First-principles data

Q: What does r2SCAN+rVV10 give for the reaction Ca-O + HF → Ca-F + H-O of one molecule with one Ca-O bond in CaMgSi2O6 with an amorphous structure (one 2.43 Å bond picked as representative, attacked Ca with 7 O and leaving O with 1 Si + 3 Ca at 105°/110°/117° to the bond, molecule alongside, before reacting) (remark: a learned potential made the glass; other bonds change too)?
A: The r(Ca_attacked–O_leaving) is 2.38 Å, the Ca–F distance (attacked atom to the molecule's F) is 2.37 Å, the r(F_mol···H_transferred) is 1.21 Å and the interatomic distance between the departing O and the migrating H is 3.94 Å.